Calculated properties

Formula & Space group & Case & Functional & Remark & Result \\
\hline
OSG network (SiCOH) of composition Si27C18O45H54 with 1.5 silicon atoms per CH3 group & - & one H2O molecule & r2SCAN+rVV10 & not checked against measurements; the glass is a bond-switching model & solution energy at the lowest site (from the free gas, negative if bound, median over 5 cells) -0.52 eV; solution energy at the lowest site with zero-point energy (from the free gas, negative if bound, median over 5 cells) -0.42 eV \\
N_O defect in a-Ga-Zn-O (Ga/Zn = 2/1) & - & at an O site originally bonded to Ga at 1.87 Å, Ga at 1.90 Å, Ga at 1.94 Å & HSE06 (relaxed in HSE06) & a learned potential made the glass; not checked against measurements, and a related check on crystals missed; the RPA puts such levels lower in energy; one site in one model & transition level below conduction band (+1/-1) 1.80 eV \\
gaseous SiCl3(OSiMe3)⁺ & - & doublet, cation of: trichloro(trimethylsiloxy)silane & ωB97X-D3(BJ) & - & shortest Si-Cl distance (center to ligand) 1.992 Å; longest Si-Cl distance (center to ligand) 2.021 Å; Si-O distance (center to ligand) 1.650 Å; smallest Cl-Si-Cl angle (at the central atom) 110 degrees; largest Cl-Si-Cl angle (at the central atom) 113 degrees; smallest Cl-Si-O angle (at the central atom) 107 degrees \\
carbon (C) & Fd-3m & Zn at an interstitial site (Zn_{i}), charge +2, no free-carrier scattering, 1e20 defects/cm³ & HSE06 (partly with r2SCAN force constants) + T-matrix and Boltzmann transport & the same calculation in r2SCAN missed its lab check on dopants that give free carriers; may not be converged in the phonon mesh; from a small supercell, whose images affect the defect strongly & reduction of the lattice thermal conductivity at 300 K 86 %; added thermal resistivity at 300 K 2.3 m K/kW \\